Crystal & Symmetry & System & Method & Result \\
\hline
Sr2ZrSnO6 & No. 87 & (001) in-plane biaxial strain of +1.5% & DFT-r2SCAN & energy difference ΔE with respect to the unstrained lattice 5.154 meV atom⁻¹; average in-plane stress (tensile positive) 4.225 GPa \\
Pb2SnO4 & P42/mbc & +2.4% biaxial strain in the (100) plane, other dimensions held & CHGNet 0.3.0 (machine-learned potential) & energy difference ΔE with respect to the unstrained lattice 3.557 meV atom⁻¹; average in-plane stress (tensile positive) 1.645 GPa \\
wurtzite InAs & No. 186 & (0001) in-plane biaxial strain of -3% & DFT (LDA) & energy difference ΔE with respect to the unstrained lattice 20.87 meV atom⁻¹; average in-plane stress (tensile positive) -4.120 GPa \\
GaAlN2 & No. 156 & (11-20) in-plane biaxial strain of -1.6% & DFT-PBE & energy difference ΔE with respect to the unstrained lattice 6.829 meV atom⁻¹; average in-plane stress (tensile positive) -6.110 GPa \\
Sn4SSeTe2 & P2/m & -1.5% biaxial strain in the (001) plane & DFT-PBE & energy difference ΔE with respect to the unstrained lattice 3.105 meV atom⁻¹; average in-plane stress (tensile positive) -1.050 GPa \\
Mg6SnZnSe8 & No. 12 & (001) in-plane biaxial strain of -1% & DFT-PBE & energy difference ΔE with respect to the unstrained lattice 1.640 meV atom⁻¹; average in-plane stress (tensile positive) -1.211 GPa \\
Mo2S3Se & No. 156 & -1.5% [1-100] uniaxial strain & rev-vdW-DF2 & energy difference ΔE with respect to the unstrained lattice 2.616 meV atom⁻¹; uniaxial stress σ (positive in tension) -3.020 GPa \\
Al3GaAs4 & No. 215 & (111) in-plane biaxial strain of -1.5% & DFT-r2SCAN & energy difference ΔE with respect to the unstrained lattice 5.845 meV atom⁻¹; average in-plane stress (tensile positive) -2.722 GPa \\
In4P2NSb & R3m & +1% biaxial strain in the (0001) plane, other dimensions held & PET-OMat-S (machine-learned potential) & energy difference ΔE with respect to the unstrained lattice 1.913 meV atom⁻¹; average in-plane stress (tensile positive) 1.149 GPa \\
4H-SiC & P63mc & -3.6% biaxial strain in the (0001) plane, other dimensions held & Tersoff (force field) & energy difference ΔE with respect to the unstrained lattice 55.33 meV atom⁻¹; average in-plane stress (tensile positive) -25.62 GPa \\
Pt3Zn3Sn2 & No. 25 & uniaxially strained by -2.4% along [100], zero transverse strain & PET-OMat-S (machine-learned potential) & energy difference ΔE with respect to the unstrained lattice 5.927 meV atom⁻¹; uniaxial stress σ (positive in tension) -4.524 GPa \\
HfSiO4 & No. 65 & -3% biaxial strain in (001), no Poisson relaxation & DFT-PBE & energy difference ΔE with respect to the unstrained lattice 35.76 meV atom⁻¹; average in-plane stress (tensile positive) -19.34 GPa \\